{"formula": "Mg4MnPd5", "sg": "P4/mmm", "case": "(110) surface, 6.4 Å film", "xc": "DFT-PBEsol", "remark": "not the ground state", "total magnetic moment per atom [Bohr magnetons per atom]": 0.42}
{"formula": "tetragonal TiHg2Cd", "sg": "#123", "xc": "DFT-r2SCAN", "a-axis length [Å]": 4.402, "c [Å]": 4.153}
{"formula": "triclinic Mg2Cd3Hg3Se2Te6", "sg": "#1", "xc": "PBEsol+D3(BJ)", "remark": "doubtful: it includes the strain energy of another functional's geometry", "energy relative to the composition-weighted average of MgCd3SeTe3 and MgHg3SeTe3 in their Cm forms [meV per atom]": -1.075}
{"formula": "rhombohedral ZnIn2SiO6", "sg": "#148", "case": "iron substituting for silicon, sublattice concentration 1/4", "xc": "DFT-r2SCAN", "a-axis length [Å]": 5.290, "c [Å]": 13.01, "mean distance between the dopant and its 6 nearest neighbours [Å]": 1.882, "lattice volume change on a per-atom basis [%]": 1.010}
{"formula": "MoO3-II", "sg": "P21/m", "case": "Si substituting for O (site 3 of 3), 1 in 24", "xc": "rVV10", "remark": "doubtful", "total spin magnetic moment of the cell [μ_B]": 0.444, "largest atomic spin magnetic moment [μ_B]": 0.053}
{"formula": "γ-Ni2SiO4", "case": "copper substituting for nickel, sublattice concentration 1/8", "xc": "DFT-r2SCAN", "calculated gap between the highest occupied and lowest unoccupied levels [eV]": 0.292}
{"formula": "CsRbCa2Bi2", "sg": "P4mm", "xc": "DFT-HSE06", "mean atomic volume [Å^3/atom]": 44.6}
{"formula": "orthorhombic Sc4As2PS", "sg": "#74", "xc": "DFT-HSE06", "density of states within about 0.4 eV of the Fermi energy [states/eV per atom]": 0.207}
{"formula": "Ge10Si5C", "sg": "P1", "xc": "DFT (LDA)", "density of states within about 0.4 eV of the Fermi energy [states/eV per atom]": 0.066}
{"formula": "tetragonal NpAsS", "sg": "#129", "case": "neutral sulfur on the arsenic site, 24-atom supercell", "xc": "DFT-r2SCAN", "density of states within about 0.4 eV of the Fermi energy [states/eV per atom]": 0.655, "spin polarization around the Fermi energy [%]": 70.57, "largest atomic spin magnetic moment [μ_B]": 3.677}
{"formula": "monoclinic BiSb3SeTe5", "sg": "#8", "case": "two-dimensional (2D) nanosheet, 2L", "xc": "r2SCAN+D4", "calculated electronic band gap [eV]": 0.59}
{"formula": "rhombohedral ordered Ge0.75Si0.25", "sg": "#160", "case": "indium substituting for germanium (site 4 of 12), sublattice concentration 1/36", "xc": "DFT-HSE06", "remark": "doubtful: it includes the strain energy of another functional's geometry", "ΔE_sub [eV]": 1.14}
{"formula": "In3Ga2AsSb4", "sg": "Cm", "case": "(010) surface, 8.9 Å film", "xc": "PBEsol+D3(BJ)", "calculated electronic band gap [eV]": 0.78}
{"formula": "tetragonal FePt4Pd", "sg": "#123", "case": "(110) slab, 3.9 Å thick film", "xc": "DFT-r2SCAN", "remark": "doubtful", "WF [eV]": 5.35}
{"formula": "monoclinic LiFeW2O8", "sg": "#15", "case": "neutral tungsten monovacancy, 48-atom supercell", "xc": "DFT-r2SCAN", "remark": "not the ground state", "mean radial displacement of the defect's first coordination shell (positive outward) [Å]": 0.239, "maximum host-atom displacement Δr_max [Å]": 0.386}
{"formula": "cubic IrPt3", "sg": "#221", "xc": "r2SCAN+D3(BJ)", "enthalpy of formation [eV per atom]": 0.09}
{"formula": "δ-Al3Ni2", "sg": "#164", "case": "mercury substituting for aluminum (11-fold site), sublattice concentration 1/18", "xc": "DFT-PBEsol", "density of states within about 0.4 eV of the Fermi energy [states/eV per atom]": 0.312}
{"formula": "triclinic ZnCuMo2O8", "sg": "#2", "xc": "DFT-HSE06", "largest atomic spin magnetic moment [μ_B]": 0.738}
{"formula": "tetragonal Ti3TaMn2", "sg": "#123", "case": "(110) slab, 8.4 Å thick film", "xc": "DFT-HSE06", "density of states within about 0.2 eV of the Fermi energy [states/eV per atom]": 0.697}
{"formula": "SrMg2PtIn", "sg": "I4mm", "case": "neutral Mg-on-Pt antisite, 25-atom cell", "xc": "DFT-PBEsol", "density of states within about 0.4 eV of the Fermi energy [states/eV per atom]": 0.542}
{"formula": "tetragonal Ti3MoC4", "sg": "#139", "xc": "PET-OMat-S (machine-learned potential)", "lowest zone-center optical phonon frequency (negative if imaginary) [cm⁻¹]": 226.7}
{"formula": "hexagonal ZrAuIn", "sg": "#186", "case": "hafnium substituting for zirconium, sublattice concentration 1/12", "xc": "DFT-PBEsol", "density of states within about 0.4 eV of the Fermi energy [states/eV per atom]": 0.400}
{"formula": "monoclinic WMo2S5Te", "sg": "#8", "xc": "DFT-PBEsol", "hole eff. mass (directional harmonic avg.) [m_0]": 0.883}
{"formula": "rhombohedral ZrTiNi2Ge2", "sg": "#160", "xc": "N12", "effective mass of electrons [m_0]": 0.62}